hybrid DFT (HSE06) predicts that ferrous sulfate in C2/c, #15 has a calculated band gap of 4.10 eV.
DFT (r2SCAN) gives AlScGa4Y2N8 in Amm2, #38 ([001] axis strained by -3%, remaining dimensions unchanged) a calculated band gap of 1.94 eV.